Calculated properties

We ran DFT (LDA) on SrTl3 (Pm-3m) and found that its density of states within about 0.2 eV of the Fermi energy is 0.639 states/eV per atom and its mean magnitude of the group velocity on the Fermi surface is 8.137 10⁵ m/s.

We ran HSE06+D3(BJ) on a neutral Cu interstitial defect (Cu_i) in MgO6Sn3Zn2 (Cm) (24-atom simulation cell, with respect to the elemental phases) (remark: doubtful: it includes the strain energy of another functional's geometry) and found that its defect formation enthalpy ΔHf is 2.7 eV.